First-principles data

Compound  System  Theory  Remark  Transition-state energy (relative to the separated reactants) [eV]  Activation barrier (from the adsorbed state) [eV]  Reaction energy (from the separated reactants to the adsorbed products) [eV]  Reaction energy (from the separated reactants to the separated products) [eV]
amorphous SiO2 with 4.1 OH per nm²  reaction O-H* + MoO2Cl2 → O-MoO2Cl* + HCl at a full inhibitor layer of (diethylamino)trimethylsilane (bound by SiMe3(NEt2) + H* → SiC3H9* + C4H11N; 2.8 per nm²), less one molecule per cell,, 1.45 nm² cell  optB88-vdW//r2SCAN+rVV10  not checked against measurements; one patch of a glass that a learned potential made; the slab has a lower form  0.14  0.76  -0.41  0.04